* Al3Ti in I4/mmm, P_i diffusion, via a kick-out step in which P replaces a lattice Al atom: PBEsol on rescaled r2SCAN geometries (remark: not checked against measurements) migration barrier for 3D diffusion without ZPE correction 1.29 eV, activation energy for three-dimensional migration including r2SCAN zero-point energy 1.28 eV
* La-doped polar orthorhombic Hf0.5Zr0.5O2 (Pca2₁) with La on 12.5% of cation sites and charge-compensating vacancies on 3.12% of O sites, Hf14Zr14La4O62 SQS supercell, one configuration, matched to the polar phase's (001) plane at +2% biaxial strain, own lowest-energy orientation: r2SCAN+rVV10 (remark: the best-oriented polar phase is strongly distorted) V per cation 35.58 Å3, average in-plane stress (positive = tensile, negative = compressive) 4.9 GPa
* initially clean Al(100) surface with Cl at a coverage of 12.6 × 10¹⁴ cm⁻², recoil ejection of AlCl from the surface, kick along the outward normal to the group fragment of 1 Al and 1 Cl as a whole with ligands that it shared with its neighbours, which has 4 Al-Al and 1 Cl-Al bonds to the surface and whose Al lies 3.74 Å below the highest atom, 1.27 nm² cell at 0 K, one trajectory after a recoil of 5.922 eV: r2SCAN molecular dynamics kinetic energy of the fragment of 1 Al and 1 Cl along the normal (at 13.66 fs) 5.03 eV, kinetic energy of the fragment of 1 Al and 1 Cl along the normal (at 27.33 fs) 3.91 eV, kinetic energy of the fragment of 1 Al and 1 Cl along the normal (at 40.22 fs) 3.27 eV, kinetic energy of the fragment of 1 Al and 1 Cl along the normal (at 59.1 fs) 2.71 eV, kinetic energy of the fragment of 1 Al and 1 Cl along the normal (at 74.43 fs) 2.43 eV, kinetic energy of the fragment of 1 Al and 1 Cl along the normal (at 94.52 fs) 2.15 eV
* hafnon (HfSiO4), pair made of a substitutional P impurity at the Si site and a substitutional P impurity at the Si site, charge -1, spin 1/2, about C1 symmetry, nucleus: O with 1 P at 1.74 Å and 2 Hf at 2.15 to 2.24 Å, 1.74 Å from the atom with the most spin: HSE06 (remark: this charge is never the stable one) site-projected net spin of p character (PAW sphere) 0.045 electrons
* gaseous TeMe(NiPr2)⁻, doublet, in loosely held pieces, anion of: (diisopropylamido)(methyl)tellurium: ωB97X-D3(BJ) Hirshfeld partial charge on tellurium -0.62 e, Hirshfeld atomic spin population of tellurium 0.00
* interstitial Ga near the a-HfO2/a-InGaZn4O7 interface, 4.0 Å into the amorphous InGaZn4O7 from interface 2, bonded to 5 O at charge +3: HISS (remark: one site in one model; shallow levels aren't counted; includes a wider rearrangement of the stack) most stable charge state over the full EF range of the a-InGaZn4O7 bandgap 3 e
* reactant adduct in the vapor-phase ligand-exchange step RuF5 + SiCl4 → RuClF4 + SiCl3F, quartet electronic state: PW6B95-D3(BJ)//ωB97X-D3(BJ) (remark: not checked against measurements) ΔH(298 K) relative to separated reactants -64.6 kJ mol⁻¹
* amorphous In-Zn oxide (In:Zn = 5:1), O atom (bonded to 2 In and 2 Zn at 1.93 to 2.26 Å), defect-free, quenched sample 7: LAK on r2SCAN geometries (remark: such values missed their lab check; a learned potential made the glass) ¹⁷O QCC (C_Q) -1.53 MHz
* reaction AlH3(N(CH3)3)* → AlH2(N(CH3)3)* + H* on Al-terminated Al3Ta(110) precovered with 7.2 CH3 per nm², 1.4 nm² surface supercell: harmonic transition-state theory on optB88-vdW//rev-vdW-DF2 (remark: the same calculation in rev-vdW-DF2 missed its lab check on clean surfaces' barriers; an adsorbed state may be short-lived; the layer has a lower arrangement that the search missed; only an estimate, as no saddle converged; may be too fast, as any rise to the separated fragments isn't counted) log10 of the rate constant of the forward reaction in s⁻¹ at 200 °C 11.7, log10 of the rate constant of the forward reaction in s⁻¹ at 300 °C 11.9, log10 of the rate constant of the forward reaction in s⁻¹ at 400 °C 12.0
* Ga-Zn-O in the amorphous phase (Ga:Zn at. ratio 1:2), O atom (bonded to 1 Ga and 2 Zn; 2.66 Å from the defect) at an O vacancy holding one H (charge +1; as H on metal; the missing O was bonded to 2 Ga and 1 Zn; nearest metals Ga at 2.1 Å, Zn at 2.3 Å, Ga at 2.4 Å, Ga at 3.0 Å and Zn at 3.2 Å): LAK on r2SCAN geometries (remark: such values missed their lab check; a learned potential made the glass; includes a lasting rearrangement of the glass) ¹⁷O QCC (C_Q) 4.69 MHz
* individual O atom on the (111) surface of Au: r2SCAN+rVV10 (remark: not checked against measurements) Ead, free-atom reference (negative for exothermic adsorption) -3.097 eV
* silicon nitride wet-etch step in which water, aided by NH3, cleaves the Si-N bond of the model cluster Si(NHSiH3)2(NH2)-NHSiH3 in aqueous solution, 1 M etchant, 3 more waters treated explicitly, associative channel: ωB97M-V/C-PCM//B3LYP-D4 (remark: this method missed its lab check) ΔGRC relative to isolated reactants (T = 25 °C) 24.7 kJ mol⁻¹, first transition-state free energy with respect to infinitely separated reactants (silicon–oxygen bond formation and hydrogen transfer, 25 °C) 74.8 kJ mol⁻¹, Gibbs energy change from the separated reactants to the first intermediate (adduct) at 25 °C 71.5 kJ mol⁻¹, ΔG of TS2 vs. separated reactants (H transfer, 25 °C) 82.5 kJ mol⁻¹, Gibbs free energy change from the separated reactants to the second intermediate, an adduct, at 25 °C 22.6 kJ mol⁻¹, ΔG‡ for H transfer via TS3 measured from the separated reactants at 25 °C 72.4 kJ mol⁻¹
* SiH3Cl on the Si-terminated (112) surface of tetragonal MoSi2 bearing 2.4 (CH3)3CN species per nm², 1.65 nm² surface supercell: r2SCAN+rVV10//rev-vdW-DF2 (remark: the same calculation in rev-vdW-DF2 missed its lab check on clean surfaces; the clean surface's cell may differ in width) E_ads − E_ads(clean surface), positive if weaker 0.01 eV
* clean CoSi2(111) surface with Si–Co–Si trilayer termination, F atom (bonded to Ta, and to Si of the surface; one of 2 alike) of intact adsorbed TaF5, adsorbed at an areal density of 0.91/nm²: RPBE ΔSCF on r2SCAN+rVV10 geometries (remark: its lab check passed, but had no case like this; partly dissociated, with a bond stretched by over 18%) EB(F 1s) (EF = 0, calibrated to one experimental line) 685.39 eV
* the transition state of the gas-phase oxidative addition CoH(PF3)3 + CH4 → CoH2(CH3)(PF3)3, singlet path: ωB97X-D3(BJ) modulus of the imaginary frequency ω‡ 716 cm⁻¹, Hirshfeld partial charge summed over the first reactant's atoms 0.02 e
* reaction Ru(C6H6)(chd)* → Ru(cyclo[CH2CHCHCHCHCH])(C6H6)* + H* on Al-terminated RuAl(100) precovered with 16.1 H per nm², 1.61 nm² cell, chd: 1,3-cyclohexadiene: harmonic transition-state theory on optB88-vdW//rev-vdW-DF2 (remark: the same calculation in rev-vdW-DF2 missed its lab check on clean surfaces' barriers; DFT didn't follow the whole path; may be too fast, as any rise to the separated fragments isn't counted) log10 of the rate constant of the forward reaction in s⁻¹ at 200 °C -4.6, log10 of the rate constant of the forward reaction in s⁻¹ at 300 °C -1.5, log10 of the rate constant of the forward reaction in s⁻¹ at 400 °C 0.6